Simulation summary

Within r2SCAN meta-GGA, an atomically thin sheet of Mo$_3$WS$_4$Te$_4$ (remark: doubtful) is found to have an ionization potential of 5.96 eV. The (11-20) surface of NiTeSe (P3m1) (3.7 Å film) was studied in DFT (PBEsol), where its ionization potential equals 4.38 eV. the Hg$_2$STe(11-20) surface (R3m, No. 160) (6.5 Å film) was studied in DFT-LDA, where its ionization potential equals 5.34 eV. Within PBEsol+D3(BJ), the (11-20) surface of AlBN2 (P3m1) (10.0 Å film) is found to have an ionization potential of 5.06 eV. A sheet of In2Ga2SSe3 (Cm) (1 layer) was studied in PBE+D3(BJ) (remark: doubtful), where its ionization potential equals 5.98 eV. Within AM05, a sheet of InGaSeTe (remark: doubtful) is found to have an ionization potential of 4.80 eV. Within r2SCAN meta-GGA, the (100) surface of FeAsS (P21/c) (15.6 Å film) (remark: doubtful) is found to have an ionization potential of 5.07 eV. the Li$_4$C$_2$PN$_3$(110) surface (Amm2, No. 38) (4.0 Å film) was studied in DFT (PBE), where its ionization potential equals 4.91 eV.